crystal  space group  case  method  remark  result
tetragonal SnGaAgO$_{4}$  I-4, No. 82  -  PBEsol  -  elastic constant C33 64.38 GPa; elastic constant C44 20.23 GPa; Poisson's ratio (Hill average) 0.389; longitudinal speed of sound in a polycrystal 3.761 km/s; transverse speed of sound in a polycrystal 1.604 km/s; elastic Debye temperature 213.7 K
tetragonal InV$_{3}$  P4/mmm, No. 123  -  HSE06  -  volume 15.0 Å³ per atom
ZrSiSb2  Amm2  -  PET-OMat-S (machine-learned potential)  -  lowest optical phonon at the zone centre (negative if imaginary) -88.71 cm⁻¹
orthorhombic TaTi$_{2}$Ge$_{3}$  Pmmm, No. 47  -  HSE06  -  density of states within about 0.2 eV of the Fermi level 0.568 states/eV per atom
TaOsRh2  P4/mmm  -  HISS  -  computed band gap 0.00 eV
cubic BiPd$_{4}$Mn$_{4}$Sb$_{3}$  P-43m, No. 215  -  r2SCAN  without LO-TO splitting  top optical phonon 198 cm⁻¹
VW  Fd-3m  -  optPBE-vdW  -  density of states within about 0.2 eV of the Fermi level 0.939 states/eV per atom; mean Fermi velocity 4.982 10⁵ m/s
cubic CsNaTe  F-43m, No. 216  -  r2SCAN  doubtful  hole mass (harmonic mean over directions) 1.957 m_e
rhombohedral RhPt$_{3}$Ca$_{2}$  R-3m, No. 166  -  HSE06  -  bulk modulus 144 GPa
Co4PtNi  P6/mmm  at 12 GPa  PBEsol  -  density of states within about 0.2 eV of the Fermi level 1.028 states/eV per atom; spin polarisation near the Fermi level -74.57 %; largest spin moment on one atom 1.736 μB
tetragonal Co$_{7}$Ag  P4/mmm, No. 123  -  EAM (force field)  -  shear modulus (Hill average) 49.07 GPa; Young's modulus (Hill average) 133.9 GPa; elastic constant C11 242.1 GPa; elastic constant C12 98.35 GPa; elastic constant C13 155.8 GPa; elastic constant C33 176.2 GPa
tetragonal InLa$_{2}$Ge  P4/mmm, No. 123  -  r2SCAN+D3(BJ)  -  volume 27.8 Å³ per atom
rhombohedral NaSr$_{2}$O$_{2}$Br  R-3m, No. 166  -  r2SCAN  without LO-TO splitting  top optical phonon 461 cm⁻¹
cubic PtTl$_{2}$F$_{6}$  Fm-3m, No. 225  -  HSE12s  -  computed band gap 4.62 eV
BaSbO3  R-3  -  r2SCAN  -  volume 15.3 Å³ per atom
rhombohedral perovskite AlBiO$_{3}$  -  +2.4% (11-20) biaxial strain, out-of-plane dimension fixed  HSE06  -  computed smallest direct gap 4.245 eV
NaBO2  I-42d  -  MACE-MPA-0 (machine-learned potential)  without LO-TO splitting  top optical phonon 953 cm⁻¹
hexagonal CoGeN$_{2}$  P6$_{3}$/mmc, No. 194  -  r2SCAN  -  lowest optical phonon at the zone centre (negative if imaginary) 78.30 cm⁻¹
K2SrSnS4  I-42m  -1.5% biaxial strain in the (001) plane  WC  -  energy relative to the unstrained cell 2.212 meV/atom; mean in-plane stress, positive in tension -0.819 GPa
tetragonal NiMo$_{2}$Ti$_{3}$  P4/mmm, No. 123  -  HSE06  -  density of states within about 0.2 eV of the Fermi level 0.872 states/eV per atom
orthorhombic CN  Pnnm, No. 58  -  PBEsol  -  static permittivity 6.7
trigonal CdMg$_{2}$O$_{3}$  P-3m1, No. 164  P = 2 GPa  HSE12  -  computed smallest direct gap 4.397 eV
tetragonal InCu$_{2}$Rh  P4/mmm, No. 123  -  r2SCAN  -  lattice constant a 3.796 Å; lattice constant c 3.936 Å; density 10.09 g/cm³; mean distance to the nearest neighbour 2.684 Å; shortest distance from Cu to its first shell of neighbours 2.684 Å; longest distance from Cu to its first shell of neighbours 2.734 Å
trigonal CaSiTeO$_{6}$  P312, No. 149  -  optPBE-vdW  -  shear modulus (Hill average) 65.33 GPa; Young's modulus (Hill average) 165.6 GPa; elastic constant C11 288.2 GPa; elastic constant C12 114.4 GPa; elastic constant C13 54.31 GPa
orthorhombic CuSr$_{2}$Ge  Amm2, No. 38  -  PBEsol  -  Poisson's ratio (Hill average) 0.274; longitudinal speed of sound in a polycrystal 3.647 km/s; transverse speed of sound in a polycrystal 2.034 km/s; elastic Debye temperature 222.8 K
rhombohedral BiCu$_{2}$CsCl$_{6}$  R-3, No. 148  -  PBEsol  -  mean electron mass 0.69 electron masses
tetragonal HgBaAsH  P4/nmm, No. 129  -  HSE06  doubtful: it relaxed to a cell whose proportions differ from the given one's by over 8%  volume 23.1 Å³ per atom
In4As3Sb  R3m  -0.5% biaxial strain in the (0001) plane  GFN1-xTB (tight binding)  -  volume 29.6 Å³ per atom
monoclinic AgAu$_{4}$Zr  C2/m, No. 12  -  HSE06  -  computed band gap 0.00 eV
rhombohedral PbBaF$_{6}$  R-3, No. 148  -  HLE17  -  computed smallest direct gap 4.001 eV
triclinic SiGe$_{3}$S$_{4}$Se$_{4}$  P1, No. 1  -  r2SCAN  -  highest zone-centre vibration of the computed cell 512.0 cm⁻¹; energy of mixing from GeSSe and SiSSe in the Cc structure -1.790 meV/atom
Ta10ZrV  C2/m  -  r2SCAN  -  density of states within about 0.4 eV of the Fermi level 1.388 states/eV per atom